According to transition-state theory on r²SCAN+rVV10, bis(cyclopentadienyl)ruthenium adsorbed on a full inhibitor layer of butylphosphonic acid (bound by BuPO3H2 + OH* → PC4H10O3* + H2O; 0.7 per nm²) on methyl-functionalized amorphous SiO2 (model of SiOCH) with 2.8 Si-CH3/nm² and 1.4 OH/nm² (1.45 nm² slab cell, gas phase at 10 Pa) (remark: not checked against measurements; one patch of a glass that a learned potential made; the slab may have a lower form; with estimated vibrations) has a log10 of the equilibrium fractional coverage by the intact molecule, ignoring reactions (250 °C) of -5.8.